First-principles data

When N on O's site in rutile GeO2 [P42/mnm] (net spin 0 μB at charge +5 and 1 μB at charge +4, in a metastable form at charge +5) is calculated with r²SCAN (remark: it has rearranged away from the named sites; the same atoms are lower as another defect; an unsure charge correction; one charge would lose its carrier to a band), the mass-weighted displacement ΔQ between the charge states (+5/+4) is 2.61 amu^½ Å and the largest displacement of an atom between the charge states (+5/+4) is 0.27 Å. We ran binary-encounter-Bethe (BEB) theory on G0W0 levels//ωB97X-D3(BJ) on gaseous RhF(CO)3 (name: tricarbonylfluororhodium) (remark: not checked against measurements) and found that its total electron-impact ionization cross section at 10 eV is 0.104 Å², its total electron-impact ionization cross section at 12 eV is 0.671 Å², its total electron-impact ionization cross section at 15 eV is 1.88 Å², its total electron-impact ionization cross section at 20 eV is 4.45 Å², its total electron-impact ionization cross section at 30 eV is 9.25 Å² and its total electron-impact ionization cross section at 50 eV is 13.8 Å². We ran GGA-PBEsol on intergranular diffusion of N along the Σ9 (114)[1-10] symmetric tilt boundary in bcc Mo (remark: the same calculation in r2SCAN missed its lab check) and found that its migration barrier of the interstitial N (along [1-10]) is 1.41 eV and its migration barrier of the interstitial N (along [22-1]) is 3.02 eV. When a C atom (bonded to H and 2 C, and to Si of the surface) of intact adsorbed HfCp(NMe2)3 on bare β-Si3N4 (0001) surface (adsorption density 0.67 nm⁻²) is calculated with HSE06 ΔSCF on r2SCAN+rVV10 geometries (remark: its lab check passed, but had no case like this; the surface is metastable, as it has a lower form; partly dissociated, with a bond stretched by over 18%; at best metastable, as a reacted form is lower), the core-level C 1s binding energy (from the vacuum level of the adsorbate-free surface, calibrated to one measured line) is 289.98 eV. When a gain peak (mostly the scissor of CH2 bonded to C and Ir) in the infrared difference spectrum (after less before, reacting groups only, field normal to the surface, 20 cm-1 line width) of the step ZnEt* → Zn* + Et* (earlier: ZnEt2 dissociates at its bond to Et) on bare (111)-oriented Ir (cell area 1.0 nm²) is calculated with r2SCAN+rVV10 (remark: not checked against measurements; noisy force constants; the product may have lower forms), the infrared intensity gained (per cell, as that of one line of the same height) is 1.7 km/mol. We ran r2SCAN+rVV10 on the band of the wag of NH2 bonded to Si (the lower in wavenumber of 2 such; one mode per cell) at the reacting site after the step N-H* + SiMe3(NMe2) → N-SiMe3* + HNMe2 on Si(100)-2×1 saturated with one NH2 and one H per dimer (NH2 groups aligned on one side of the row) (cell area 1.2 nm²) (remark: the product may have lower forms) and found that its harmonic wavenumber is 558 cm-1 and its harmonic wavenumber with D in place of H is 444 cm-1. When the reaction O-H* + BEt3 → O-BEt2* + C2H6 (first ligand exchange) on SiO2(101) (α-cristobalite, 4.9 single silanols/nm²) (1.63 nm² supercell) is calculated with HSE06-D3(BJ)//r2SCAN+rVV10 (remark: not checked against measurements), the adsorption energy before reaction (negative if bound) is -0.55 eV, the reaction energy (from the separated reactants to the separated products) is -1.66 eV, the reaction energy (from the separated reactants to the separated products, at the best site found) is -1.70 eV, the reaction energy (from the separated reactants to the adsorbed products, before desorption) is -1.92 eV and the desorption energy of the gaseous product is 0.27 eV. When an O atom (bonded to C, and to Ta of the surface; one of 2 alike) of intact adsorbed CO2 on clean, distorted cubic TaN(100) surface (adsorption density 0.65 nm⁻²) is calculated with r2SCAN ΔSCF on r2SCAN+rVV10 geometries (remark: its lab check passed, but had no case like this; the thin slab distorts; the surface is metastable, as it has a lower form; the slab is probably too thin, so it may be 0.4 eV off; a bond of the surface opens), the core-level O 1s binding energy (from the Fermi level, calibrated to one measured line) is 531.14 eV. When monoclinic (P21/c) ZrO2 with La on 6.25% of the cation sites and compensating vacancies on 1.56% of the O sites (clamped to the polar phase's (111) plane at +2% biaxial strain, in its own lowest orientation, one quasi-random Zr30La2O63 cell) is calculated with r2SCAN+rVV10 (remark: not checked against measurements), the energy relative to the polar Pca21 film is -2.1 meV per formula unit. We ran HSE on the K_i defect in alpha-molybdenum trioxide [Pnma] (remark: a lower state may be missing; the host's gap is unsure; this method missed its lab check) and found that its transition level below conduction band (+1/0) is 0.30 eV. We ran LAK on r2SCAN geometries on a Zn atom (bonded to 4 O at 1.88 to 2.14 Å) in gallium zinc oxide (amorphous, 2 Ga per 1 Zn) (pristine, quenched model 4) (remark: such values missed their lab check; a learned potential made the glass) and found that its quadrupole coupling C_Q of ⁶⁷Zn is 30.2 MHz. We ran r2SCAN+rVV10//rev-vdW-DF2 on the reaction AlCl3* → AlCl2* + Cl* on Al-terminated θ-CuAl2(001) precovered with 6.8 I per nm² (1.46 nm² cell) (remark: the same calculation in rev-vdW-DF2 missed its lab check on clean surfaces' barriers; the saddle has no imaginary mode on a rigid slab; the surface itself rearranges; the layer rearranges into a higher form than its reference, and a lower one may exist; it binds differently on the clean surface) and found that its energy of the transition state less that on the clean surface, both relative to the gas is 1.81 eV. We ran r2SCAN ΔSCF on r2SCAN+rVV10 geometries on an F atom (in F4Ta; bonded to Ta, and to Hf of the surface; F-Ta 2.00 Å, F-surface Hf 2.20 Å) of reacted TaF5 (split into F4Ta (on Hf and O) and F (on Hf)) on clean monoclinic HfO2(-111) slab (adsorption density 0.76 nm⁻²) (remark: its lab check passed, but had no case like this; other products may be lower) and found that its core-level F 1s binding energy (from the vacuum level of the adsorbate-free surface, calibrated to one measured line) is 690.73 eV. We ran PBEsol (partly with r2SCAN force constants) + T-matrix on the P_B defect in c-boron arsenide (charge state +1, 1 unpaired electron) (remark: not checked against measurements; leaves out scattering by the defect's spin or reorientation; rough, as its electronic state depends on the k-points) and found that its lowest resonant phonon-scattering frequency (sharp or broad, from the scattering phase shifts) is 2.9 THz. We ran GGA-PBEsol on lattice diffusion of Zn in Ru (remark: the same calculation in r2SCAN missed its lab check) and found that its energy of the substitutional Zn above the most stable state of Zn there is 0.00 eV and its energy of the pair of substitutional Zn and a vacancy on Ru sites above the most stable state of Zn there is 2.76 eV. We ran r²SCAN on oxygen interstitial (O_i) in amorphous Ga-Zn oxide with Ga:Zn = 1:1 (charge 0, as a peroxide ion, with O bonded to Ga at 1.92 Å, Ga at 1.93 Å, and O bonded to Zn at 2.04 Å, Zn at 2.13 Å) (remark: a learned potential made the glass) and found that its O-O bond length is 1.499 Å, its highest harmonic wavenumber of the defect's atoms, with the host held is 877 cm-1 and its mean Bader charge of that O is -0.72 e. When a Zn atom (bonded to 4 O; 3.18 Å from the defect) at an O vacancy with two H 2.1 and 4.1 Å away (charge +2; as one H on metal and a hydroxyl; the missing O was bonded to 1 In and 2 Ga; the metals nearest to the vacant site are Ga at 2.4 Å, In at 2.5 Å, Ga at 2.6 Å, In at 3.2 Å and In at 3.3 Å) in amorphous mixed oxide of indium, gallium and zinc in the atomic proportions 3:2:1 is calculated with HSE06 on r2SCAN geometries (remark: such values missed their lab check; a learned potential made the glass), the quadrupole coupling C_Q of ⁶⁷Zn is 18.3 MHz. When the Cr_i defect in germanium (defect conc. 1E20/cm3, q = +1, 5 unpaired e⁻, excl. free-carrier scattering) is calculated with PBEsol (partly with r2SCAN force constants) + T-matrix and Boltzmann transport (remark: the same calculation in r2SCAN missed its lab check on dopants that give free carriers; leaves out scattering by the defect's spin or reorientation; the host's gap nearly or wholly closes in this functional; rough, as an atom is too loosely held to be harmonic; sensitive to a small gap between the defect's levels), the lattice thermal conductivity at 300 K (free paths limited by boundaries to 20 nm) is 5.61 W/(m K), the lattice thermal conductivity at 300 K (free paths limited by boundaries to 100 nm) is 9.93 W/(m K) and the lattice thermal conductivity at 300 K (free paths limited by boundaries to 1000 nm) is 15.2 W/(m K). We ran r2SCAN on HSE06 geometries on the complex formed by a vanadium-for-Si substitution and a F interstitial in 4H-silicon carbide (4H polytype, charge +1, spin 1/2, on the quasi-cubic site of Si, about C1 symmetry, nucleus: C with 3 Si at 1.87 to 1.88 Å and 1 V at 1.91 Å, 1.91 Å from the atom with the most spin) and found that its net spin on the atom (in its Voronoi cell) is -0.039 electrons. We ran r2SCAN on r2SCAN+rVV10 geometries on 2H-WSe2 (space group P63/mmc) with Ti replacing 4.17% of the W atoms (6.7×10²⁰ cm⁻³) (layered bulk crystal, periodic neutral dopants, pristine r2SCAN+rVV10 cell, no SOC) (remark: the same calculation in HSE06 missed its lab check; the sampled k-points may miss some valleys) and found that its optical effective mass (undoped host with as many holes in jellium) is 0.874 m_e and its unscreened plasma energy (undoped host with as many holes in jellium) is 1.46 eV. When an ordered monolayer of the phosphonic acid C10H6F17O3P (R-PO(OH)2 → RPO3H* + ½ H2, R = 1H,1H,2H,2H-perfluorodecyl) on Ni(111) (clean surface) (coverage 3.21 molecules nm⁻², 1 per surface cell) is calculated with optB88-vdW on rev-vdW-DF2 geometries (remark: not checked against measurements), the reaction energy per molecule (from the uncoated surface and the gas, negative if favourable) is -2.74 eV. We ran r²SCAN on a Ga atom (bonded to 4 O; 3.17 Å from the defect) at interstitial H (charge -1; as H on metal; nearest metals Ga at 1.6 Å, In at 2.5 Å, In at 2.8 Å, In at 3.0 Å and Ga at 3.2 Å) in indium gallium oxide (amorphous, 2 In per 1 Ga) (remark: not checked against measurements; a learned potential made the glass; usually not the lowest form at this charge; without the cell's charged background, about 0.2 eV higher per unit of positive charge; with the core hole its sign may differ) and found that its initial-state Ga 1s binding-energy shift (relative to its element's mean in the defect-free film) is 0.02 eV and its initial-state Ga 1s binding-energy shift (relative to the same atom without the defect) is -0.30 eV. We ran r²SCAN on AlP (F-43m) with O on 6.25% of the P sites (1.5×10²¹ cm⁻³) (periodic array of neutral dopants, at the undoped r2SCAN lattice, site symmetry 3m) (remark: not checked against measurements) and found that its mean linear lattice strain if the cell were freed is -0.832 %, its linear lattice strain per dopant density is -5.47 Å³ and its calculated change in the band gap from the dopants' lattice strain alone is -0.045 eV. When the reaction O-TiCl3* + H2O → O-TiCl2(OH)* + HCl (co-reactant's ligand exchange; following O-H* + TiCl4 → O-TiCl3* + HCl; the grafted Ti is bonded to two O and one OH of the surface) on amorphous Ta2O5 with 4.7 OH per nm² (1.27 nm² cell) is calculated with transition-state theory on HSE06-D3(BJ)//r2SCAN+rVV10 (remark: r2SCAN+rVV10 missed its lab check on barriers; a higher saddle may lie on the way; one patch of a glass that a learned potential made; the barrier may be largely the molecule's release from another site; the products lie above the transition state), the log10 of the rate of crossing the barrier in s⁻¹ (from the gas at 1 Torr, per free site, 200 °C) is 0.5, the log10 of the rate of crossing the barrier in s⁻¹ (from the gas at 1 Torr, per free site, 300 °C) is 0.8, the log10 of the rate of crossing the barrier in s⁻¹ (from the gas at 1 Torr, per free site, 400 °C) is 1.0, the log10 of the rate constant of crossing the barrier in s⁻¹ (from the adsorbed state, 100 °C) is -0.4, the log10 of the rate constant of crossing the barrier in s⁻¹ (from the adsorbed state, 200 °C) is 2.3 and the log10 of the rate constant of crossing the barrier in s⁻¹ (from the adsorbed state, 300 °C) is 4.1.